First-principles data

Be₂Zn₃Te₅(42-3) surface in No. 5
functional: r2SCAN
surface formation energy: 0.36 J m⁻²

AlAuSiTe₄ in No. 82
functional: HSE06+D3
mean atomic volume: 28.2 A^3/atom